First-principles data

formula & symmetry & system & theory & remark & result \\
\hline
alpha-Al2O3 & R-3c & C on O's site next to Ca on Al's site, charge 0, spin 1/2, about C1 symmetry, nucleus: O with 1 C at 1.51 Å and 3 Al at 1.86 to 2.20 Å, 1.51 Å from the atom with the most spin & hybrid DFT (HSE06) & this charge is never the stable one & ¹⁷O A-tensor eigenvalue of smallest magnitude 2.35 MHz; intermediate-magnitude principal value of the ¹⁷O hyperfine tensor 4.43 MHz; ¹⁷O principal hyperfine coupling constant (largest in magnitude) -28.4 MHz; core contribution to the ¹⁷O Fermi contact term 6.76 MHz \\
cassiterite (SnO2) & - & N_O-F_O pair, charge +1, spin 1/2, about C2v symmetry, nucleus: O with 3 Sn at 2.05 to 2.09 Å, 2.9 Å from the atom with the most spin, mean of 4 alike & r2SCAN on HSE06 geometries & in a test radical the isotropic part was over 25% off the all-electron value & Fermi contact hyperfine coupling a_iso of ¹⁷O -2.65 MHz; axial component of the ¹⁷O hyperfine tensor, (A∥ − A_iso)/2 -3.29 MHz \\
amorphous In-Ga-Zn-O (In:Ga:Zn = 2:3:1) & - & O atom (bonded to 1 In, 2 Ga and 1 Zn; 3.99 Å from the defect) at an O vacancy (charge +2; the missing O was bonded to 1 In and 2 Ga; nearest metals Ga at 1.9 Å, Ga at 2.3 Å, In at 2.5 Å, In at 3.0 Å and Ga at 3.2 Å) & LAK on r2SCAN geometries & such values missed their lab check; a learned potential made the glass & ¹⁷O C_Q 1.74 MHz \\
V-substituted SnO2 (P42/mnm, Sn-site dopant fraction x = 4.17%, N_V = 1.1×10²¹ cm⁻³) & - & periodic dopants in the neutral charge state, lattice vectors of the r2SCAN-relaxed undoped host, spin-orbit effects omitted & HSE06 on r2SCAN geometries & not checked against measurements & mean energy of the lowest V d resonance in the majority spin channel of the conduction band relative to the VBM 3.67 eV; lower edge of the lowest majority-spin V d band in the conduction band relative to the VBM 3.54 eV; upper band edge of the lowest majority-channel V d state in the conduction band relative to the VBM 3.80 eV; electron occupancy of the lowest spin-up (majority) V d level in the conduction band 0.0 %; localisation on the V atom of the lowest majority-spin V d band in the conduction band 83 % \\